Calculated properties

With Stillinger-Weber (force field), we obtain for trigonal Zn₃SeTe₂ in P3m1, trigonal a lowest zone-center optical phonon frequency (negative if imaginary) of 32.82 cm-1.